Computed values

trigonal Cd2AsBr(11-20) surface in P3m1, film thickness 6.7 Å by PBE => surface energy σ 0.15 J/m²
orthorhombic LiBiSeTe(100) surface in Pmn21, film thickness 6.7 Å by PBEsol => surface energy σ 0.39 J/m²
tetragonal IrPd2NiGe2(001) surface in P-4m2, film thickness 12.9 Å by PBE => surface energy σ 1.15 J/m²
TiNbO4 in Cmmm, (010) surface, 13.5 Å film by MACE-MPA-0 (machine-learned potential) => surface energy σ 0.43 J/m²
orthorhombic RuGeO4(010) surface in Cmmm, film thickness 6.3 Å by r2SCAN (remark: doubtful: it includes the strain energy of another functional's geometry) => surface energy σ 1.28 J/m²
hexagonal tungsten disilicide(0001) surface, film thickness 11.1 Å by r2SCAN+D3(BJ) => surface energy σ 2.52 J/m²
LiH in Fm-3m, (110) surface, 14.2 Å film by r2SCAN => surface energy σ 0.79 J/m²
tetragonal Bi2O2Se (bismuth oxyselenide) in I4/mmm, (101) facet, film thickness 11.1 Å by PBE+D3(BJ) (remark: doubtful: it includes the strain energy of another functional's geometry) => surface energy σ 0.73 J/m²
FeB-type TiSi in Pnma, (001) surface, 12.5 Å film by PET-MAD-S 1.6 (machine-learned potential) => surface energy σ 2.54 J/m²
tetragonal Cs2NiO2(110) surface in I4/mmm, film thickness 6.2 Å by PBEsol => surface energy σ 0.14 J/m²
hexagonal PdNi(11-20) surface in P-6m2, film thickness 8.1 Å by RPBE (remark: doubtful: it includes the strain energy of another functional's geometry) => surface energy σ 1.30 J/m²
NiAs-type palladium monotelluride(11-20) surface, film thickness 8.4 Å by PBE => surface energy σ 0.44 J/m²